Computed values

Compound & Case & Theory & Remark & Result \\
\hline
silanol-terminated SiO$_{2}$ (α-cristobalite, (101) face) with 4.9 single ≡Si–OH sites per nm² & C atom (in a molecule with no bond to the surface; bonded to O and 3 C) of intact adsorbed tBuOH, adsorbed at a surface density of 0.61 × 10¹⁴ per cm² & HSE06 ΔSCF on r2SCAN+rVV10 geometries & its lab check passed, but had no case like this & C 1s binding energy (referenced to the vacuum level of the adsorbate-free surface, calibrated to one measured line) 292.56 eV \\
β-Si$_{3}$N$_{4}$ (0001) surface without adsorbates & C atom (in C6H17N2Si; bonded to 3 H and N; C-N 1.49 Å) of reacted SiMe2(NMe2)2 (split into C6H17N2Si (on N and Si) and H (on N)), adsorbed at a surface density of 0.67 × 10¹⁴ per cm² & r2SCAN ΔSCF on r2SCAN+rVV10 geometries & its lab check passed, but had no case like this; the surface is metastable, as it has a lower form; other products may be lower & C 1s binding energy (referenced to the vacuum level of the adsorbate-free surface, calibrated to one measured line) 290.67 eV \\
clean α-Al$_{2}$O$_{3}$(1$\bar{1}$02) & C atom (bonded to 3 H and C) of intact adsorbed EtSH, adsorbed at a surface density of 0.82 × 10¹⁴ per cm² & r2SCAN ΔSCF on r2SCAN+rVV10 geometries & its lab check passed, but had no case like this; at best metastable, as a reacted form is lower & C 1s binding energy (referenced to the vacuum level of the adsorbate-free surface, calibrated to one measured line) 290.57 eV \\
clean (111) surface of Cu$_{2}$O & C atom (bonded to O and 2 C; one of 2 alike) of intact adsorbed acetylacetone (enol), adsorbed at a surface density of 0.81 × 10¹⁴ per cm² & PBEsol ΔSCF on r2SCAN+rVV10 geometries & its lab check passed, but had no case like this; another termination may be more stable; the surface is metastable, as it has a lower form; includes a rearrangement of the slab; less sure, as electrons probably drifted into a level that the hole pulls down & C 1s binding energy (referenced to the vacuum level of the adsorbate-free surface, calibrated to one measured line) 291.59 eV \\
hydroxylated monoclinic ZrO2(-111), with 4.5 bridging OH per nm² & C atom (bonded to H, 2 C and Hf; one of 2 alike) of intact adsorbed HfCp(NMe2)3, coverage 0.75 per nm² & HSE06 ΔSCF on r2SCAN+rVV10 geometries & its lab check passed, but had no case like this; partly dissociated, with a bond stretched by over 18%; at best metastable, as a reacted form is lower; a bond of the surface opens & C 1s binding energy (referenced to the vacuum level of the adsorbate-free surface, calibrated to one measured line) 288.35 eV \\
bare monoclinic HfO2(-111) & C atom (bonded to H, C and 2 Co) of intact adsorbed dicobalt hexacarbonyl tert-butylacetylene, coverage 0.76 per nm² & HSE06 ΔSCF on r2SCAN+rVV10 geometries & its lab check passed, but had no case like this; at best metastable, as a reacted form is lower & C 1s binding energy (referenced to the vacuum level of the adsorbate-free surface, calibrated to one measured line) 288.88 eV \\
Mo(110) (clean surface) & C atom (bonded to 3 H and N) of intact adsorbed HNEtMe, adsorbed at a surface density of 0.89 × 10¹⁴ per cm² & r2SCAN ΔSCF on r2SCAN+rVV10 geometries & its lab check passed, but had no case like this & C 1s binding energy (referenced to the Fermi level, calibrated to one measured line) 285.86 eV \\
bare anatase-phase TiO$_{2}$ (101) substrate & C atom (bonded to H, 2 C and Co; one of 5 alike) of intact adsorbed CoCp(CO)2, adsorbed at a surface density of 0.86 × 10¹⁴ per cm² & PBEsol ΔSCF on r2SCAN+rVV10 geometries & its lab check passed, but had no case like this & C 1s binding energy (referenced to the vacuum level of the adsorbate-free surface, calibrated to one measured line) 290.53 eV \\
Ru(0001) (clean surface) & C atom (in C14H18Ru; bonded to H, 2 C and Ru; one of 4 alike) of reacted Ru(EtCp)2 (rearranged), adsorbed at a surface density of 0.99 × 10¹⁴ per cm² & PBEsol ΔSCF on r2SCAN+rVV10 geometries & its lab check passed, but had no case like this; other products may be lower & C 1s binding energy (referenced to the Fermi level, calibrated to one measured line) 284.53 eV \\
bare wurtzite ZnO(10-10) & C atom (in CH3Al; bonded to 3 H and Al) of the adsorbed product of the step AlMe2* → AlMe* + Me* (earlier: AlMe3 monomer dissociates at its bond to Me), coverage 0.75 per nm² & r2SCAN ΔSCF on r2SCAN+rVV10 geometries & its lab check passed, but had no case like this; the product may have lower forms & C 1s binding energy (referenced to the vacuum level of the adsorbate-free surface, calibrated to one measured line) 288.83 eV \\
Cu(100) (clean surface) & C atom (in C6H18N3Ti; bonded to 3 H and N; one of 6 alike) of the adsorbed product of the step Ti(NMe2)4 → Ti(NMe2)3* + NMe2*, adsorbed at a surface density of 0.99 × 10¹⁴ per cm² & r2SCAN ΔSCF on r2SCAN+rVV10 geometries & its lab check passed, but had no case like this; the product may have lower forms; the hole is probably overscreened in this small cell; a charge-transfer final state, so the main line may lie higher & C 1s binding energy (referenced to the Fermi level, calibrated to one measured line) 286.25 eV \\
W(110) with one threefold-site O atom per two top-layer W atoms (2×1 periodicity) & C atom (in CH2O; bonded to H and O, and to W of the surface) of reacted HCOOH (split into CH2O (on W) and O (on W)), adsorbed at a surface density of 0.88 × 10¹⁴ per cm² & PBEsol ΔSCF on r2SCAN+rVV10 geometries & its lab check passed, but had no case like this; other products may be lower & C 1s binding energy (referenced to the Fermi level, calibrated to one measured line) 284.48 eV \\